First-principles data

LAK on r2SCAN geometries predicts that an O atom (bonded to 4 Zn; 3.93 Å from the defect) at interstitial H (charge +1; as a hydroxyl; nearest metals Zn at 2.4 Å, Ga at 2.5 Å, Zn at 2.6 Å, Ga at 2.6 Å and Zn at 2.8 Å) in amorphous gallium zinc oxide with an atomic Ga:Zn ratio of 1:5 (remark: such values missed their lab check; a learned potential made the glass) has a ¹⁷O quadrupolar coupling constant C_Q of 1.76 MHz. HSE predicts that a nearest-neighbor S_O–Ga_Si pair in alpha-quartz SiO2 (charge +2, spin 1/2, about C1 symmetry, nucleus: Ga with 4 O at 1.74 to 2.01 Å, part of the defect, 3.6 Å from the atom with the most spin) has an e²qQ/h for ⁶⁹Ga of 64.5 MHz, an asymmetry parameter of the electric-field-gradient (EFG) tensor of 0.84 and a Voronoi atomic spin population ρ of 0.000 electrons. RPBE at r2SCAN's lattice gives a nearest-neighbor N_C–C_Si pair in 3C-SiC (No. 216) (3C polytype, charge 0, C3v symmetry, local vibrational mode: the only one, mostly of atoms other than the defect's C and N, 2-fold degenerate, in a phonon gap) (remark: its lab check passed, but had no case like this) a harmonic vibrational wavenumber of 707 1/cm. r2SCAN+rVV10//rev-vdW-DF2 predicts that the decomposition of surface-bound CHCCHCHCO to surface-bound CHCCHCHC and oxygen adatom on Ir(100) (remark: not checked against measurements) has a reaction energy with each species adsorbed separately of -0.01 eV.